Simulation summary

r2SCAN meta-GGA gives ScZr$_2$ (#12) a width of the hyperbolic frequency range of 0.00 eV and a mean imaginary part of the interband dielectric function from 800 to 2500 nm of 42.
r2SCAN meta-GGA predicts that NiSb2 (Pnnm) has an elastic constant C$_{44}$ of 39.6 GPa, an elastic constant C$_{55}$ of 58.8 GPa and an elastic constant C$_{66}$ of 70.3 GPa.
r2SCAN+U gives Ba$_2$O$_6$WY (#166) an average volume per atom of 14.9 Å3/atom.
r2SCAN meta-GGA predicts that Cu3InSe4 (I-42m) has a R(450 nm) of 18 %, a R(550 nm) of 12 %, a R(633 nm) of 3 % and a R(650 nm) of 5 %.
r2SCAN+rVV10 shifted to the HSE06 gap gives C15H16INO3 (P21) a n(0) of 1.72, a clamped-ion dielectric permittivity ε(∞) of 2.95, a refractive index at 589 nm of 1.75, a birefringence in the long-wavelength limit of 0.103, a Δn at 589 nm of 0.112 and an Abbe's number of 33.
r2SCAN+rVV10 predicts that In$_2$Se$_6$Zn$_3$ (#146) has a B/G of 2.05, a longitudinal wave speed c$_L$ of 3.76 km s⁻¹, a transverse speed of sound of 2.05 km s⁻¹, a v$_m$ of 2.28 km s⁻¹, a Θ$_D$ of 232 K and a κ$_{ph}$,min of 0.51 W/mK.
r2SCAN+U predicts that Fe$_2$Na$_3$O$_6$ (#5) has a nearest-neighbour Fe–O distance of 1.84 Å and a nearest-neighbour Na–O distance of 2.22 Å.
r2SCAN meta-GGA predicts that Pd3Pt4Sb (I4/mmm) (remark: metallic, and in good metals electrons carry most of the heat) has a B/G of 5.10, a longitudinal wave speed c$_L$ of 4.05 km s⁻¹, a transverse speed of sound of 1.60 km s⁻¹, a v$_m$ of 1.81 km s⁻¹, a Θ$_D$ of 215 K and a κ$_{ph}$,min of 0.64 W/mK.